1. tetragonal Ti4Ag3AuCd8 (space group I4/mmm, #139): PBEsol density 9.100 g/cm³, mean distance to the nearest neighbour 2.910 Å, lattice constant a 8.336 Å, lattice constant c 8.461 Å, mean distance from the Cd site to its 12 nearest neighbours 2.963 Å
2. tetragonal Ni3AgIn4 (space group P4/mmm, #123), ordered P4/mmm structure with 33% unlike-atom pairs: r2SCAN density 9.479 g/cm³, mean distance to the nearest neighbour 2.720 Å
3. Sn3S4Te2 (space group P3m1): r²SCAN+D3(BJ) density 5.248 g/cm³, mean distance to the nearest neighbour 2.675 Å, lattice constant a 3.795 Å, lattice constant c 18.76 Å, mean distance from the Sn site to its first shell of neighbours 2.615 Å
4. MoRu2Co (space group Cmcm): PBEsol density 11.49 g/cm³, mean distance to the nearest neighbour 2.598 Å, lattice constant a 5.325 Å, lattice constant b 9.150 Å, lattice constant c 4.234 Å, mean distance from the Ru site to its 12 nearest neighbours 2.633 Å
5. HfSiC2 (space group Pmm2): r²SCAN+rVV10 density 7.749 g/cm³, mean distance to the nearest neighbour 1.832 Å, lattice constant a 2.647 Å, lattice constant b 3.066 Å, lattice constant c 6.090 Å, mean distance from the Hf site to its 4 nearest neighbours 2.455 Å
6. orthorhombic B3Al4As6P (space group Imm2, #44): r2SCAN density 4.003 g/cm³, mean distance to the nearest neighbour 2.253 Å, lattice constant a 3.678 Å, lattice constant b 3.688 Å, lattice constant c 37.96 Å, mean distance from the P site to its 2 nearest neighbours 2.123 Å
7. monoclinic ordered PdGe0.5Si0.5 (space group P21, #4): r2SCAN density 8.347 g/cm³, mean distance to the nearest neighbour 2.481 Å, lattice constant a 4.915 Å, lattice constant b 4.639 Å, lattice constant c 5.503 Å, β of the conventional cell 96.13 °
8. monoclinic ZrMoS4 (space group C2/m, #12): r²SCAN+D3(BJ) density 4.400 g/cm³, mean distance to the nearest neighbour 2.460 Å, lattice constant a 13.03 Å, lattice constant b 3.423 Å, lattice constant c 5.961 Å, β of the conventional cell 116.5 °
9. orthorhombic ordered Zr0.5Hf0.5O2 (space group Pmmm, #47): r2SCAN density 7.308 g/cm³, mean distance to the nearest neighbour 2.087 Å, lattice constant a 3.233 Å, lattice constant b 6.849 Å, lattice constant c 6.850 Å, mean distance from the Hf site to its 6 nearest neighbours 2.088 Å
10. tetragonal WSe3 (tungsten triselenide) (space group P4/mbm, #127): PBEsol density 4.953 g/cm³, mean distance to the nearest neighbour 2.295 Å, lattice constant a 11.98 Å, lattice constant c 3.931 Å, mean distance from the Se site to its first shell of neighbours 2.840 Å
11. ZnGa2Se4 (space group Fd-3m), -4.5% uniaxial strain along [110]: HSE06 density 5.737 g/cm³, mean distance to the nearest neighbour 2.486 Å, shortest distance from Ga to its first shell of neighbours 2.536 Å, longest distance from Ga to its first shell of neighbours 2.649 Å, mean transverse strain 1.431 %; vs expt.: unstrained ZnGa2Se4 (defect chalcopyrite, I-4): density = 5.21 g/cm³ (structure uncertain)
12. rhombohedral Mg2LuWO6 (space group R3, #146): r2SCAN density 7.409 g/cm³, mean distance to the nearest neighbour 2.013 Å, lattice constant a 5.281 Å, lattice constant c 14.01 Å, mean distance from the Lu site to its 6 nearest neighbours 2.243 Å
13. monoclinic AgCuAl4 (space group C2/m, #12): r2SCAN density 5.016 g/cm³, mean distance to the nearest neighbour 2.738 Å, lattice constant a 8.735 Å, lattice constant b 3.885 Å, lattice constant c 5.769 Å, β of the conventional cell 109.1 °
14. trigonal Ca4Au4AsPBi2 (space group P3m1, #156): r2SCAN density 8.410 g/cm³, mean distance to the nearest neighbour 2.838 Å, lattice constant a 4.571 Å, lattice constant c 16.07 Å, mean distance from the Ca site to its first shell of neighbours 3.349 Å
15. orthorhombic RuCo3Ni2 (space group Amm2, #38): PBEsol density 10.03 g/cm³, mean distance to the nearest neighbour 2.460 Å, lattice constant a 4.011 Å, lattice constant b 2.512 Å, lattice constant c 12.99 Å, mean distance from the Ru site to its 12 nearest neighbours 2.505 Å
16. cubic BaSrHgGe (space group F-43m, #216): r2SCAN density 6.444 g/cm³, mean distance to the nearest neighbour 3.467 Å, lattice constant a 8.008 Å, mean distance from the Ge site to its 8 nearest neighbours 3.467 Å
17. Li3AuS2 (space group R32): PBEsol density 3.598 g/cm³, mean distance to the nearest neighbour 2.305 Å, lattice constant a 7.006 Å
18. rhombohedral Cd3PbS2Te2 (space group R3m, #160): r2SCAN density 5.591 g/cm³, mean distance to the nearest neighbour 2.710 Å, lattice constant a 4.359 Å, lattice constant c 46.77 Å, mean distance from the Pb site to its 4 nearest neighbours 3.053 Å
19. monoclinic Ag5Ge (space group C2/m, #12): PBEsol density 10.14 g/cm³, mean distance to the nearest neighbour 2.853 Å, lattice constant a 4.976 Å, lattice constant b 8.586 Å, lattice constant c 4.989 Å, β of the conventional cell 109.9 °
20. PtNiAg2Al6 (space group Amm2): r2SCAN density 7.005 g/cm³, mean distance to the nearest neighbour 2.609 Å, lattice constant a 4.578 Å, lattice constant b 4.711 Å, lattice constant c 13.88 Å, mean distance from the Pt site to its 14 nearest neighbours 2.892 Å
21. rhombohedral Sr3CoPtO6 (space group R-3c, #167): PBEsol density 6.976 g/cm³, mean distance to the nearest neighbour 2.143 Å, lattice constant a 9.485 Å, lattice constant c 11.23 Å, mean distance from the Co site to its 4 nearest neighbours 2.167 Å
22. Ta3NbRu2 (space group C2/m): r2SCAN density 14.06 g/cm³, mean distance to the nearest neighbour 2.741 Å, lattice constant a 9.013 Å, lattice constant b 9.036 Å, lattice constant c 5.360 Å, β of the conventional cell 114.9 °
23. orthorhombic NiTiSb2O8 (space group Cmmm, #65): r2SCAN density 5.996 g/cm³, mean distance to the nearest neighbour 1.972 Å, lattice constant a 6.478 Å, lattice constant b 6.664 Å, lattice constant c 6.134 Å, mean distance from the Ti site to its 6 nearest neighbours 1.966 Å
24. PtGe4S2Te3 (space group Cm): PBEsol density 7.104 g/cm³, mean distance to the nearest neighbour 2.655 Å, lattice constant a 6.921 Å, lattice constant b 4.002 Å, lattice constant c 15.90 Å, β of the conventional cell 98.02 °